r²SCAN+rVV10 run on amorphous SiOₓ with x = 1.75 (modelled as Si40O70), reaction Si-O + H2 → Si-H + H-O of one molecule with one Si-O bond, at one 1.65 Å bond picked for a low transition state, with the attacked Si bonded to 2 O and 2 Si, and the leaving O to 2 Si at an angle of 146° to the bond, in the product (remark: the glass is a bond-switching model) finished: q_Bader(attacked Si) = 1.75 e, net Bader charge on the departing O = -1.44 e, Bader charge of the molecule's attacking hydrogen = -0.62 e, q_Bader(transferred H) = 0.65 e